compound & symmetry & case & theory & result \\
\hline
SiC & F$\bar{4}$3m & antiphase boundary with (110) as its boundary plane, after in-plane rigid-body translation from the ideal structure, 3% tensile strain normal to the plane, including work against the constant stress & r2SCAN & expansion normal to the fault plane 0.106 angstrom \\
zinc selenide ZnSe & F$\bar{4}$3m & embedded four-layer slab with hexagonal stacking on (111), both interfaces combined & r2SCAN & expansion normal to the fault plane 0.047 angstrom; change in electron potential energy across the fault in the direction of the cation face 0.025 eV \\